DFT results

gas-phase reaction HfCp2Cl2 + B(OH)(OSiH3)2 → Hf(OB(OSiH3)2)CpCl2 + CpH, second reactant: a molecular model of boron's hydroxyl; surface modeled: silica
functional: ωB97X-D3(BJ)
reaction entropy at 298 K and 1 bar: 21.4 J/(mol K)
zero-point contribution to the reaction enthalpy: -7.9 kJ/mol

gas-phase abstraction Ru(CH2CHCHCH2)(PhEt) + OH → Ru(cyclo[C(CHCH3)CHCHCHCHCH])(CH2CHCHCH2) + H2O, PhEt: ethylbenzene
functional: ωB97X-D3(BJ)
reaction entropy at 298 K and 1 bar: 11.3 J/(mol K)
zero-point contribution to the reaction enthalpy: -3.5 kJ/mol

gas-phase ligand exchange MoH2Cp2 + Al(C2H5)3 → MoH(C2H5)Cp2 + AlH(C2H5)2
functional: ωB97X-D3(BJ)
reaction entropy at 298 K and 1 bar: -6.3 J/(mol K)
zero-point contribution to the reaction enthalpy: 1.7 kJ/mol

the gas-phase abstraction Ir(MeCp)(chd) + O → Ir(cyclo[C(CH2)CHCHCHCH])(chd) + OH, chd: 1,3-cyclohexadiene
functional: ωB97X-D3(BJ)
reaction entropy at 298 K and 1 bar: 23.9 J/(mol K)
zero-point contribution to the reaction enthalpy: -14.1 kJ/mol

gas-phase insertion reaction of SiF2 with MoOF4 giving MoO(SiF3)F3
functional: ωB97X-D3(BJ)
reaction entropy at 298 K and 1 bar: -153.2 J/(mol K)
zero-point contribution to the reaction enthalpy: 7.4 kJ/mol

the gas-phase addition RuO4 + BH3 → RuH(O)3(BH2O)
functional: ωB97X-D3(BJ)
remark: a species has a lower, rearranged form
reaction entropy at 298 K and 1 bar: -121.2 J/(mol K)
zero-point contribution to the reaction enthalpy: 10.6 kJ/mol

gas-phase oxidative addition RhCp(CO) + SiH2Cl2 → Rh(SiH2Cl)CpCl(CO)
functional: ωB97X-D3(BJ)
reaction entropy at 298 K and 1 bar: -179.5 J/(mol K)
zero-point contribution to the reaction enthalpy: 8.5 kJ/mol

the gas-phase abstraction Ni(tmeda)Cl2 + H → Ni(CH3N(CH3)CH2CHN(CH3)CH3)Cl2 + H2, tmeda: tetramethylethylenediamine
functional: ωB97X-D3(BJ)
remark: spin-contaminated
reaction entropy at 298 K and 1 bar: 34.2 J/(mol K)
zero-point contribution to the reaction enthalpy: -10.1 kJ/mol